crystal	space group	case	functional	result
LaYTa2O8	C2	+2% (001) biaxial strain, out-of-plane dimension fixed	MACE-MPA-0 (machine-learned potential)	energy relative to the unstrained cell 9.035 meV/atom; mean in-plane stress, positive in tension 4.989 GPa
GeBi2Se4	R-3m	-0.8% biaxial strain in the (0001) plane	PET-OMat-S (machine-learned potential)	energy relative to the unstrained cell 0.572 meV/atom; mean in-plane stress, positive in tension -0.439 GPa
A15 Nb3Ir	-	uniaxial [111] strain of +1%, laterally clamped	PET-OMAD-S (machine-learned potential)	energy relative to the unstrained cell 1.587 meV/atom; uniaxial stress, positive in tension 2.965 GPa
ZrTa3C4	C2/m	+1.6% uniaxial strain along [100], other dimensions held	PET-OMAD-S (machine-learned potential)	energy relative to the unstrained cell 3.953 meV/atom; uniaxial stress, positive in tension 6.949 GPa
orthorhombic perovskite potassium niobium oxide	-	[001], [100] shear strain component = +1.5%	r²SCAN-L	energy relative to the unstrained cell 0.636 meV/atom; shear stress 1.185 GPa
MoPt2	Immm	under biaxial strain of +1% in the (010) plane	MEAM (force field)	energy relative to the unstrained cell 3.096 meV/atom; mean in-plane stress, positive in tension 3.320 GPa
Nb7Ni	R-3m	uniaxial [11-20] strain of +1%, laterally clamped	GFN1-xTB (tight binding)	energy relative to the unstrained cell 0.987 meV/atom; uniaxial stress, positive in tension 1.109 GPa
MgZnHg2Te4	I-42m	under biaxial strain of +3% in the (001) plane	DFT (r2SCAN)	energy relative to the unstrained cell 7.767 meV/atom; mean in-plane stress, positive in tension 1.215 GPa